Simulation summary

1. (0001) face of β-Si3N4 bearing 6.0 NH2 and 6.0 NH per 100 Å², reaction N-H* + Y(MeCp)3 → N-Y(MeCp)2* + MeCpH (first ligand exchange), computational cell spanning 1.50 nm^2: RPBE//r2SCAN+rVV10 (remark: r2SCAN+rVV10 missed its lab check on barriers) activation barrier (from the adsorbed state) 1.89 eV, transition-state energy (relative to the separated reactants) 2.77 eV, reverse barrier (from the adsorbed products) 1.06 eV, overall barrier (largest rise from any state to a later one, desorption included) 2.77 eV
2. the gas-phase reaction Mo(CO)5(PH3) → Mo(CO)4(PH3) + CO: a collision-limit estimate on CCSD(T)//PBE0-D3(BJ) (remark: not checked against measurements) log10 of an upper bound on the high-pressure rate constant in s⁻¹ (200 °C) 0.5, log10 of an upper bound on the high-pressure rate constant in s⁻¹ (300 °C) 3.5, log10 of an upper bound on the high-pressure rate constant in s⁻¹ (400 °C) 5.7